First-principles data

transition-state theory on HSE06-D3(BJ)//r2SCAN+rVV10 gives WF6 adsorbed on methylated amorphous SiO2 (a model of SiOCH), with 2.8 Si-CH3 and 1.4 OH per nm² (1.45 nm² cell, gas at 10 Pa) (remark: not checked against measurements; one patch of a glass that a learned potential made; the slab may have a lower form) a log10 of the equilibrium fractional coverage by the intact molecule, ignoring reactions (250 °C) of -7.0.